1. Sn₂Ni (No. 225): PBEsol E_f -0.23 eV atom⁻¹
2. CdHg₃S₄ (No. 215): rSCAN (remark: doubtful: it includes the strain energy of another functional's geometry) E_f -0.35 eV atom⁻¹
3. SrAgLaIn (P4mm): LAK E_f -0.42 eV atom⁻¹
4. CoV₂C (No. 160): MS2 (remark: doubtful: it includes the strain energy of another functional's geometry) E_f -0.24 eV atom⁻¹
5. GaAsO₃ (No. 160): PBEsol E_f -1.54 eV atom⁻¹
6. MgSc2SnN4 (I-42m): r2SCAN+D3(BJ) E_f -1.20 eV atom⁻¹
7. YLaSbC₂ (No. 107): SCAN (remark: doubtful: it includes the strain energy of another functional's geometry) E_f 0.21 eV atom⁻¹
8. Zn₂AuTa₃ (No. 123): r2SCAN-L E_f 0.00 eV atom⁻¹
9. Zn₃HgS₂Se₂ (No. 25): PET-OMat-S (machine-learned potential) E_f -0.59 eV atom⁻¹
10. Hf₃Te₂ (No. 139): PET-OMAD-S (machine-learned potential) (remark: doubtful: it includes the strain energy of another functional's geometry) E_f -0.63 eV atom⁻¹
11. Si₇C (No. 8): rVV10 (remark: doubtful: it includes the strain energy of another functional's geometry) E_f 0.21 eV atom⁻¹
12. Cr2Tl (I4/mmm): SCAN (remark: doubtful: it includes the strain energy of another functional's geometry) E_f 0.58 eV atom⁻¹
13. Zn₂SSe (No. 122): r2SCAN+D3(BJ)-ATM (remark: doubtful: it includes the strain energy of another functional's geometry) E_f -0.93 eV atom⁻¹
14. AgCuW₁₀ (No. 71): OFR2 (remark: doubtful: it includes the strain energy of another functional's geometry) E_f 0.38 eV atom⁻¹
15. CaMnSe₂ (No. 166): PBEsol (remark: not the ground state) E_f -1.11 eV atom⁻¹
16. MgCd3S4 (P-4m2): PBEsol E_f -0.82 eV atom⁻¹
17. SnCd₃Te₄ (No. 121): PET-OMAD-S (machine-learned potential) E_f -0.24 eV atom⁻¹
18. Y₃Ge₂ (No. 166): optB88-vdW E_f -0.56 eV atom⁻¹
19. InZn₃ScO₆ (No. 160): r2SCAN+rVV10 E_f -2.16 eV atom⁻¹
20. Mg3Sc4Ru (P4/mmm): r²SCAN E_f -0.24 eV atom⁻¹
21. Al₂ScN₃ (No. 119): rSCAN (remark: doubtful: it includes the strain energy of another functional's geometry) E_f -1.61 eV atom⁻¹
22. AuZr₂ (No. 140): r²SCAN E_f -0.40 eV atom⁻¹
23. NbSi (No. 221): PBEsol E_f -0.27 eV atom⁻¹
24. BeCdSeTe (I212121): PET-OMAD-S (machine-learned potential) E_f -0.49 eV atom⁻¹
25. BeK₂Cs₂As₂ (No. 166): PBEsol E_f -0.39 eV atom⁻¹
26. Ta₃TiSi₂ (No. 42): BEEF-vdW E_f -0.60 eV atom⁻¹
27. Cu₃Ti (No. 221): TPSS E_f 0.13 eV atom⁻¹
28. Zr₃Se₂ (No. 139): HSE06 (remark: doubtful: it includes the strain energy of another functional's geometry) E_f -1.21 eV atom⁻¹
29. Na₂AsF₅ (No. 107): PBEsol E_f -2.34 eV atom⁻¹
30. Cu₂SrSiS₄ (No. 121): PET-MAD-S 1.6 (machine-learned potential) E_f -1.07 eV atom⁻¹
31. stannite HgCu₂GeTe₄ (No. 121): HSE06 E_f -0.23 eV atom⁻¹
32. Rb2GeCl5Br (I4mm): PBEsol+SOC (remark: doubtful: it includes the strain energy of another functional's geometry) E_f -1.41 eV atom⁻¹